{"formula": "rhombohedral Ta7W", "sg": "#166", "xc": "r2SCAN+rVV10, for the best-conducting or the mean polarisation", "remark": "above a zero of ε1 at 2.06 eV that is too damped to count", "lowest plasmon energy for the electric field along the most conductive direction or averaged over directions [eV]": 22.71}
{"formula": "cubic Y4Ge3 (332) surface", "sg": "#220", "xc": "r²SCAN", "γ_surf [J m⁻²]": 1.4}
{"formula": "tetragonal Pd21Ge8", "sg": "#88", "xc": "r2SCAN+rVV10", "intermediate-to-maximum principal plasma frequency ratio": 1, "solar absorptance αs (flat surface) [%]": 39, "visible light transmission (VLT) at 10 nm film thickness [%]": 24, "plasmonic quality factor −ε1/ε2 at 633 nm": 0.26, "optical reflectivity at a wavelength of 633 nm [%]": 60, "polarization-dependent reflectance difference (633 nm) [points]": 2}
{"formula": "K2LiGaAs2", "sg": "Cmce", "xc": "r²SCAN", "ω_max(Γ) without LO-TO splitting [1/cm]": 354, "scattering efficiency S of the strongest band at Raman shifts from 700 to 1400 cm⁻¹ [10⁻⁹ per cm and steradian]": 0.0, "total Raman scattering efficiency in the 700–1400 cm⁻¹ range (excluding LO modes) [10⁻⁹ per cm and steradian]": 0.0}
{"formula": "trigonal zirconium(IV) selenide (ZrSe2)", "sg": "#164", "xc": "AMSET (r2SCAN's bands fitted to HSE06's, with spin-orbit coupling)", "AMSET-calculated electron mobility μe at 300 K [cm²/(V s)]": 47, "maximum n-type power factor at 300 K (AMSET) [μW/(cm K²)]": 35.6, "n-type Seebeck coefficient S (10¹⁹ cm⁻³, 300 K, AMSET) [μV K⁻¹]": -312, "zT_max (n-type, 300 K, assumed κ_lat)": 0.60, "AMSET electron mobility along the second-best axis at 300 K [cm²/(V s)]": 60, "electron POP scattering rate at 300 K (undoped crystal) [per ps]": 76.9}
{"formula": "orthorhombic KNi4P2", "sg": "#65", "xc": "r2SCAN, with independent particles", "imaginary part of the film's refractive index at 365 nm": 2.38, "refractive index n of the film at 365 nm": 1.39}
{"formula": "orthorhombic ScPt2In2", "sg": "#59", "xc": "r²SCAN", "calculated energy band gap [eV]": 0.0}
{"formula": "monoclinic ordered Ga0.25Al0.75N", "sg": "#6", "xc": "r²SCAN", "static dielectric constant κ": 9}
{"formula": "ilmenite-type zinc tin trioxide", "sg": "#148", "xc": "Boltzmann equation in the hybrid HSE06", "coherence (tunnelling) conductivity normalised to total κL at 300 K (HSE06 + BTE) [%]": 5.55, "highest-to-lowest directional ratio of lattice thermal conductivity κl at 300 K obtained by solving the BTE with HSE06": 1.44, "lattice contribution to the thermal conductivity at 300 K, minimized over direction (Boltzmann equation, HSE06 hybrid functional) [W m-1 K-1]": 5.05, "average frequency-normalised phonon broadening at 300 K at the HSE06 level [%]": 2.4, "orientationally averaged κph at T = 300 K from the BTE with HSE06 force constants [W m-1 K-1]": 6.52}
{"formula": "monoclinic Ag2GaAlO4", "sg": "#12", "xc": "r²SCAN", "net magnetization [μB/atom]": 0.0}
{"formula": "orthorhombic Li3BiO4", "sg": "#62", "xc": "AMSET (on r2SCAN's bands)", "photodiode electron mobility μn [cm²/(V s)]": 55.0, "hole drift mobility in the photodiode [cm²/(V s)]": 8.6}
{"formula": "trigonal Ni4Nb2O9 (10-12) surface", "sg": "#165", "xc": "r2SCAN+U", "γ_surf [J m⁻²]": 1.2}
{"formula": "wurtz-stannite Cu2HgSiS4", "xc": "an optimally tuned hybrid with spin-orbit coupling", "calculated energy band gap [eV]": 1.9}
{"formula": "tetragonal Si2BP", "sg": "#122", "xc": "PBEsol, with HSE06's band energies", "n-type weighted mobility μn(md*/m0)^(3/2) [cm²/(V s)]": 470, "electron mobility along the c axis of a tetragonal, trigonal or hexagonal crystal [cm²/(V s)]": 160}
{"formula": "HfCuSiAs", "sg": "P4/nmm", "xc": "r2SCAN, with independent particles", "imaginary part of the film's refractive index at 365 nm": 2.23, "refractive index n of the film at 365 nm": 3.29}
{"formula": "triclinic Sr5Mo2N7", "sg": "#2", "xc": "r²SCAN", "static dielectric constant κ": 14}
{"formula": "La5Zr3N8", "sg": "R-3m", "xc": "r²SCAN", "incompressibility [GPa]": 172}
{"formula": "trigonal Pd2In3 (01-12) surface", "sg": "#164", "xc": "r2SCAN+rVV10", "γ_surf [J m⁻²]": 1.3}
{"formula": "L12 LaPd3", "sg": "Pm-3m", "xc": "r²SCAN", "formation energy per atom [eV atom⁻¹]": -0.8}
{"formula": "orthorhombic hafnium(IV) oxide (HfO2)", "sg": "#60", "xc": "r²SCAN", "crystallographic density Dx [g/cm^3]": 9.51, "decomposition energy ΔEd (compound minus competing phases) [meV/atom]": 27, "crystal binding energy relative to isolated atoms [eV atom⁻¹]": 7.79, "experimental value": "HfO2 (phase not stated): density 10.2 g/cm³, cohesive energy 7.815 eV per atom (heats of formation)"}
{"formula": "trigonal Rh2In2Sn", "sg": "#164", "xc": "r2SCAN+rVV10", "plasma frequency along the a axis [eV]": 5.81, "b-axis plasma energy ħω_p [eV]": 5.81, "plasma energy along the c direction [eV]": 4.49, "ωp (maximum over directions) [eV]": 5.81}
{"formula": "hexagonal Hf5ZnSb3", "sg": "#193", "xc": "r2SCAN+rVV10, for the best-conducting or the mean polarisation", "remark": "above a zero of ε1 at 0.60 eV that is too damped to count", "lowest plasmon energy for the electric field along the most conductive direction or averaged over directions [eV]": 18.36}
{"formula": "SrMnSb2", "sg": "P4/nmm", "xc": "r²SCAN", "cell volume per atom [Å³/atom]": 28}
{"formula": "tetragonal TcIn", "sg": "#139", "xc": "r2SCAN with the coupling to phonons", "linear specific heat coefficient γel (r2SCAN, incl. any SOC correction) [mJ/(mol K²)]": 2.80}